Calculated properties

At the DFT-r2SCAN level, an O vacancy with added S near the interface of amorphous HfO2 on amorphous InGa3Zn2O8 (0.2 Å into the amorphous HfO2 from interface 1) (remark: one site in one model; one charge is only metastable; the glass itself may hold the carrier; includes a wider rearrangement of the stack; the same calculation in HSE06 missed its lab check) shows a transition level above valence band of amorphous InGa3Zn2O8 (+4/0) of 1.85 eV and a transition level above valence band of amorphous InGa3Zn2O8 (+2/+1) of 2.44 eV. According to DFT-HSE06, an O vacancy near the interface of amorphous Al2O3 on amorphous InGa3Zn2O8 (1.9 Å into the amorphous Al2O3 from interface 2, at a site bonded to 2 Al) (remark: one site in one model; one charge is only metastable; not converged with the cell's size; this method missed its lab check) has a transition level above valence band of amorphous InGa3Zn2O8 (+1/0) of 3.17 eV, a transition level below conduction band of amorphous InGa3Zn2O8 (+1/0) of -0.31 eV, a transition level above valence band of amorphous Al2O3 (+1/0) of 2.83 eV and a transition level below conduction band of amorphous Al2O3 (+1/0) of 2.61 eV.